- zinc substituting for hafnium near the interface of amorphous HfO2 on amorphous InGaZn4O7, 1.9 Å into the amorphous HfO2 from interface 2, at a site bonded to 8 O: r²SCAN (remark: one site in one model; includes a wider rearrangement of the stack; involves a charge at which the stack's own anions bond to each other; not converged with the cell's size; a charge may be bound only by the small cell; the same calculation in HSE06 missed its lab check) Hubbard U of the defect level, U_eff, with q = -1 as the middle charge state -1.01 eV